{"compound": "ordered InP0.2As0.8", "space_group": "R3m", "method": "r2SCAN", "calculated largest spacing between adjacent energy levels near the Fermi level [eV]": 0.221, "calculated energy of the lowest unoccupied state relative to the highest occupied state [eV]": 0.221}
{"compound": "Cd1 S1 Te5 Zn5", "space_group": "P3m1", "system": "Al dopant on a Cd site (AlCd), 1 out of 4", "method": "r2SCAN", "remark": "doubtful: the moment doesn't fit the electron count, so bands are partly filled on this k-mesh", "calculated largest spacing between adjacent energy levels near the Fermi level [eV]": 1.028, "calculated energy of the lowest unoccupied state relative to the highest occupied state [eV]": 0.000}